RPBE ΔSCF on r2SCAN+rVV10 geometries run on Cu(110) (clean surface), surface Cu atom (bonded to 7 Cu, and to C and Al of the adsorbate; 0.1 Å above the adsorbate-free surface's top heavy atom; one of 2 alike) beside the adsorbed product of the step AlMe3 → AlMe2* + Me*, surface coverage 0.93 nm⁻² (remark: its lab check passed, but had no case like this; the product may have lower forms) finished: E_B(Cu 2p3/2) (E_F = 0, calibrated to one experimental line) = 932.74 eV, Cu 2p3/2 core-level shift with respect to the substrate line = -0.07 eV